DFT results

At the BEEF-vdW level, tetragonal CrRh4NiAl2 in P4/mmm, no. 123 shows a formation energy from the elements of -0.54 eV atom⁻¹.

According to GGA-PBEsol, tetragonal CeIrAl4Si2 in P4/mmm, no. 123 has a formation energy from the elements of -0.63 eV atom⁻¹.

At the GGA-PBEsol level, orthorhombic Ru3Rh4Co in Amm2, no. 38 shows a formation energy from the elements of 0.08 eV atom⁻¹.

According to GGA-PBEsol, monoclinic Zr5VC6 in C2/m, no. 12 (remark: doubtful: two programs disagree under PBEsol) has a formation energy from the elements of -0.79 eV atom⁻¹.

At the SevenNet-l3i5 (machine-learned potential) level, orthorhombic KAgO2 in Pmmm, no. 47 shows a formation energy from the elements of -0.67 eV atom⁻¹.

At the HSE level, monoclinic CoNiSi2 in P2_1/m, no. 11 shows a formation energy from the elements of -0.39 eV atom⁻¹.

At the r²SCAN level, GeBi2Se2Te2 in R-3m shows a formation energy from the elements of 0.03 eV atom⁻¹.

According to PET-OMAD-S (machine-learned potential), orthorhombic Ca2LaAgSe4 in Cmmm, no. 65 has a formation energy from the elements of -1.57 eV atom⁻¹.